We ran MS-B86bl on Pb3Sn2S5 (lead tin sulfide) (R-3m) (remark: doubtful: it includes the strain energy of another functional's geometry) and found that its ΔH_f is -0.37 eV per atom.
We ran r2SCAN+D3(BJ) on HfMo2O8 (P-3m1) and found that its hole effective mass m_h* harmonically averaged over directions is 3.164 m₀.
When As1 F6 Na1 Rb2 (Fm-3m) is calculated with r2SCAN+D3(BJ)-ATM (remark: without LO-TO splitting), the highest-frequency Γ mode without LO–TO splitting is 492 cm⁻¹.
We ran MVS on WNiSi2 (tungsten nickel silicide) (Cm) and found that its electronic density of states near the Fermi level (within about 0.2 eV) is 0.396 states/eV per atom and its mean Fermi velocity ⟨v_F⟩ is 4.155 10⁵ m/s.